wurtzite gallium nitride in P63mc, No. 186, v_Ga, charge -1, spin 1, about Cs symmetry, nucleus: N with 3 Ga at 1.92 to 1.93 Å, with the most spin, mean of 2 alike
functional: r2SCAN on HSE06 geometries
¹⁴N NQCC: 3.55 MHz
spin density integrated over the atom's Voronoi cell: 0.777 electrons

Al adatom layer on Al/Sc-terminated Al3Sc(111), simulation cell of 1.16 nm² in the surface plane
functional: rev-vdW-DF2
remark: at best metastable in rev-vdW-DF2; lies above a mixture of thinner and denser layers in rev-vdW-DF2
work function of the adsorbate-covered surface at 15.5 per nm²: 4.21 eV